Simulation summary

Within DFT-PBEsol, tetragonal titanium oxyfluoride (P4/mmm, #123) (remark: doubtful: two programs disagree under PBEsol) is found to have an elastic stiffness coefficient c33 of 520.7 GPa.
Ruddlesden-Popper Ba₂O₄Zr (I4/mmm, #139) was studied in DFT-HSE06, where its elastic stiffness coefficient c33 equals 196.0 GPa, its elastic stiffness coefficient c44 equals 47.90 GPa, its Poisson's ratio (Voigt–Reuss–Hill average) equals 0.279, its longitudinal sound velocity v_l (polycrystalline) equals 5.702 km s⁻¹, its transverse acoustic velocity v_T in polycrystalline form equals 3.159 km s⁻¹ and its Θ_D (elastic) equals 409.0 K.
Within vdW-DF3-opt2, hexagonal NaPRb₂ (P6₃/mmc, #194) is found to have an elastic stiffness coefficient c33 of 21.94 GPa, an elastic stiffness coefficient c44 of 10.23 GPa, a Poisson's ratio (Voigt–Reuss–Hill average) of 0.255, a longitudinal sound velocity v_l (polycrystalline) of 3.221 km s⁻¹, a transverse acoustic velocity v_T in polycrystalline form of 1.846 km s⁻¹ and a Θ_D (elastic) of 190.0 K.
Within DFT-HSE06, tetragonal CdHg₂Te₄Zn (P4̄m2, #115) is found to have an elastic stiffness coefficient c33 of 56.05 GPa, an elastic stiffness coefficient c44 of 23.25 GPa, a Poisson's ratio (Voigt–Reuss–Hill average) of 0.322, a longitudinal sound velocity v_l (polycrystalline) of 3.100 km s⁻¹, a transverse acoustic velocity v_T in polycrystalline form of 1.589 km s⁻¹ and a Θ_D (elastic) of 164.2 K.
Within DFT-r2SCAN, rhombohedral F₆GaTl (R3̄, #148) is found to have an elastic stiffness coefficient c33 of 84.07 GPa, an elastic stiffness coefficient c44 of 45.17 GPa, a Poisson's ratio (Voigt–Reuss–Hill average) of 0.211, a longitudinal sound velocity v_l (polycrystalline) of 3.330 km s⁻¹, a transverse acoustic velocity v_T in polycrystalline form of 2.014 km s⁻¹ and a Θ_D (elastic) of 280.0 K.
tetragonal BaCo₄P₄Y (P4/mmm, #123) (P = 3 GPa) was studied in DFT-PBEsol, where its elastic stiffness coefficient c33 equals 177.4 GPa, its elastic stiffness coefficient c44 equals 89.09 GPa, its Poisson's ratio (Voigt–Reuss–Hill average) equals 0.252, its longitudinal sound velocity v_l (polycrystalline) equals 6.100 km s⁻¹, its transverse acoustic velocity v_T in polycrystalline form equals 3.514 km s⁻¹ and its Θ_D (elastic) equals 473.5 K.
Within DFT-r2SCAN, SrMnWO6 (P312) is found to have an elastic stiffness coefficient c33 of 119.7 GPa, an elastic stiffness coefficient c44 of 41.55 GPa, a largest local magnetic moment (spin contribution) of 2.645 μB, a Poisson's ratio (Voigt–Reuss–Hill average) of 0.304, a longitudinal sound velocity v_l (polycrystalline) of 5.489 km s⁻¹ and a transverse acoustic velocity v_T in polycrystalline form of 2.913 km s⁻¹.
tetragonal cadmium gallate (P4̄2m, #111) was studied in DFT-HSE06, where its elastic stiffness coefficient c33 equals 163.5 GPa, its elastic stiffness coefficient c44 equals 35.81 GPa and its Poisson's ratio (Voigt–Reuss–Hill average) equals 0.346.
tetragonal Ga₄HgInSe₈ (P4̄2m, #111) was studied in DFT-PBEsol, where its elastic stiffness coefficient c33 equals 37.54 GPa, its elastic stiffness coefficient c44 equals 15.14 GPa, its Poisson's ratio (Voigt–Reuss–Hill average) equals 0.347, its longitudinal sound velocity v_l (polycrystalline) equals 2.829 km s⁻¹, its transverse acoustic velocity v_T in polycrystalline form equals 1.371 km s⁻¹ and its Θ_D (elastic) equals 155.1 K.
Within DFT-PBEsol, Ba3Nb2TiO9 (P-3m1) is found to have an elastic stiffness coefficient c33 of 309.4 GPa, an elastic stiffness coefficient c44 of 110.0 GPa, a Poisson's ratio (Voigt–Reuss–Hill average) of 0.260, a longitudinal sound velocity v_l (polycrystalline) of 6.945 km s⁻¹, a transverse acoustic velocity v_T in polycrystalline form of 3.958 km s⁻¹ and a Θ_D (elastic) of 554.3 K.
Within DFT-HSE06, 9R-barium germanate is found to have an elastic stiffness coefficient c33 of 332.2 GPa, an elastic stiffness coefficient c44 of 52.25 GPa, a Poisson's ratio (Voigt–Reuss–Hill average) of 0.257, a longitudinal sound velocity v_l (polycrystalline) of 5.829 km s⁻¹, a transverse acoustic velocity v_T in polycrystalline form of 3.334 km s⁻¹ and a Θ_D (elastic) of 469.1 K.
Within DFT-HSE06, tetragonal Ir₅Sn₂ (P4/mmm, #123) is found to have an elastic stiffness coefficient c33 of 229.7 GPa, an elastic stiffness coefficient c44 of 110.6 GPa, a Poisson's ratio (Voigt–Reuss–Hill average) of 0.329, a longitudinal sound velocity v_l (polycrystalline) of 4.321 km s⁻¹, a transverse acoustic velocity v_T in polycrystalline form of 2.182 km s⁻¹ and a Θ_D (elastic) of 284.2 K.
tetragonal Ag₂HgPd₄Zn (P4/mmm, #123) was studied in DFT-PBEsol, where its elastic stiffness coefficient c33 equals 170.9 GPa, its elastic stiffness coefficient c44 equals 84.69 GPa, its Poisson's ratio (Voigt–Reuss–Hill average) equals 0.379, its longitudinal sound velocity v_l (polycrystalline) equals 4.148 km s⁻¹, its transverse acoustic velocity v_T in polycrystalline form equals 1.833 km s⁻¹ and its Θ_D (elastic) equals 246.9 K.
tetragonal FH₅Rb₂Sn (I4mm, #107) was studied in DFT-HSE06, where its elastic stiffness coefficient c33 equals 20.34 GPa, its elastic stiffness coefficient c44 equals 6.39 GPa, its Poisson's ratio (Voigt–Reuss–Hill average) equals 0.303, its longitudinal sound velocity v_l (polycrystalline) equals 2.640 km s⁻¹, its transverse acoustic velocity v_T in polycrystalline form equals 1.402 km s⁻¹ and its Θ_D (elastic) equals 178.0 K.
LaW2SiGeC (P4mm) was studied in DFT-HSE06, where its elastic stiffness coefficient c33 equals 300.1 GPa, its elastic stiffness coefficient c44 equals 99.63 GPa, its Poisson's ratio (Voigt–Reuss–Hill average) equals 0.231, its longitudinal sound velocity v_l (polycrystalline) equals 5.819 km s⁻¹, its transverse acoustic velocity v_T in polycrystalline form equals 3.440 km s⁻¹ and its Θ_D (elastic) equals 445.8 K.
Within DFT-PBEsol, trigonal Al₃CuSc₂ (P3m1, #156) (lattice fixed to that of Sc₂CuGa₃) is found to have an elastic stiffness coefficient c33 of 117.8 GPa, an elastic stiffness coefficient c44 of 86.71 GPa, a Poisson's ratio (Voigt–Reuss–Hill average) of 0.239, a longitudinal sound velocity v_l (polycrystalline) of 7.052 km s⁻¹, a transverse acoustic velocity v_T in polycrystalline form of 4.129 km s⁻¹ and a Θ_D (elastic) of 532.5 K.